Simulation summary

HSE06+D3(BJ) run on chalcopyrite cadmium germanium diarsenide(110), slab thickness = 6.3 Å finished: electron affinity (EA) = 4.6 eV
SCAN run on cadmium monoxide (CdO), thin film exposing the (110) face, approximately 14 Å thick, with Mg on the outermost Cd sites finished: electron affinity (EA) = 4.7 eV